DFT-LDA gives SnSi4C (Imm2) (-2.4% biaxial strain in the (001) plane) a density of states N(E) averaged over approximately EF ± 0.2 eV of 0.202 states/eV per atom, a strain energy Es of 10.95 meV/atom and an average of the two in-plane principal stresses (tension taken as positive) of -4.464 GPa.

GGA-PBEsol gives NBT (R3, no. 146) (-2.4% biaxial strain parallel to (0001)) an electron effective mass m* of 1.30 m₀.